Calculated properties

Q: What does LDA give for Cs2InBiI6 (space group R-3) (remark: doubtful: it includes the strain energy of another functional's geometry)?
A: The formation energy per atom is -1.18 eV per atom.

Q: What does r²SCAN+rVV10 give for Ru4Co2PdNi (space group Amm2) (remark: doubtful: it includes the strain energy of another functional's geometry)?
A: The formation energy per atom is 0.20 eV per atom.

Q: What does SCAN+rVV10 give for Sr3Sc2HfO9 (space group P-3m1) (remark: doubtful: it includes the strain energy of another functional's geometry)?
A: The formation energy per atom is -3.34 eV per atom.

Q: What does MACE-MPA-0 (machine-learned potential) give for BeMg3S2Te2 (space group R3m)?
A: The formation energy per atom is -0.98 eV per atom.

Q: What does vdW-DF-C09 give for GaAl2C (space group P63/mmc)?
A: The formation energy per atom is -0.05 eV per atom.

Task: estimate the r²SCAN result for WCo2Ni2Al5 (space group R3m) (remark: doubtful: it includes the strain energy of another functional's geometry).
Answer: formation energy per atom -0.35 eV per atom

Task: estimate the r²SCAN+rVV10 result for Pt4Cd3Al (space group I4/mmm).
Answer: formation energy per atom -0.55 eV per atom

Task: estimate the r²SCAN result for Ni5InP (space group P4/mmm).
Answer: formation energy per atom -0.33 eV per atom

Q: What does GAM give for Pt2NiSn (space group P4/mmm)?
A: The formation energy per atom is -0.48 eV per atom.

Task: estimate the HSE06 result for V3ZnN2 (space group P63/mmc) (remark: doubtful: it includes the strain energy of another functional's geometry).
Answer: formation energy per atom -0.84 eV per atom

Q: What does MACE-MPA-0 (machine-learned potential) give for NbPd3Au5 (space group Imm2)?
A: The formation energy per atom is -0.17 eV per atom.

Q: What does PBEsol give for Co2Al3 (space group P-3m1)?
A: The formation energy per atom is -0.46 eV per atom.

Q: What does PBEsol give for CrCu5As (space group P4/mmm) (remark: not the ground state)?
A: The formation energy per atom is 0.25 eV per atom.

Task: estimate the r²SCAN result for SrMg2Pd (space group Cmcm).
Answer: formation energy per atom -0.45 eV per atom

Q: What does HSE06 give for ZnFeO2 (space group Pmmm) (remark: doubtful: it includes the strain energy of another functional's geometry)?
A: The formation energy per atom is -1.43 eV per atom.

Task: estimate the TM result for Rb6Bi2SC4O16 (space group Fd-3) (remark: doubtful: it includes the strain energy of another functional's geometry).
Answer: formation energy per atom -1.52 eV per atom